Task: estimate the binary-encounter-Bethe (BEB) theory on G0W0 levels//ωB97X-D3(BJ) result for gaseous HfBr2 (name: hafnium dibromide) (remark: not checked against measurements; spin-contaminated).
Answer: total electron-impact ionization cross section at 8 eV 0.0483 Å², total electron-impact ionization cross section at 10 eV 0.672 Å², total electron-impact ionization cross section at 12 eV 1.64 Å², total electron-impact ionization cross section at 15 eV 4.37 Å², total electron-impact ionization cross section at 20 eV 7.92 Å² and total electron-impact ionization cross section at 30 eV 11.7 Å²

Q: What does binary-encounter-Bethe (BEB) theory on Hartree-Fock orbitals with an ωB97M-V threshold give for gaseous Mn(CO)3 (name: tricarbonylmanganese) (remark: not checked against measurements)?
A: The total electron-impact ionization cross section at 8 eV is 0.289 Å² and the total electron-impact ionization cross section at 10 eV is 0.764 Å².

Q: What does binary-encounter-Bethe (BEB) theory on G0W0 levels//ωB97X-D3(BJ) give for gaseous SiMe2(NEtMe) (name: (ethylmethylamido)dimethylsilicon) (remark: not checked against measurements)?
A: The total electron-impact ionization cross section at 8 eV is 0.251 Å², the total electron-impact ionization cross section at 10 eV is 0.773 Å², the total electron-impact ionization cross section at 12 eV is 1.53 Å², the total electron-impact ionization cross section at 15 eV is 3.61 Å², the total electron-impact ionization cross section at 20 eV is 8.61 Å² and the total electron-impact ionization cross section at 30 eV is 15.6 Å².

Task: estimate the binary-encounter-Bethe (BEB) theory on G0W0 levels//ωB97X-D3(BJ) result for gaseous Ti(OEt)3 (name: triethoxotitanium) (remark: not checked against measurements).
Answer: total electron-impact ionization cross section at 8 eV 0.0707 Å², total electron-impact ionization cross section at 10 eV 0.236 Å², total electron-impact ionization cross section at 12 eV 1.21 Å², total electron-impact ionization cross section at 15 eV 3.69 Å², total electron-impact ionization cross section at 20 eV 9.51 Å² and total electron-impact ionization cross section at 30 eV 18.1 Å²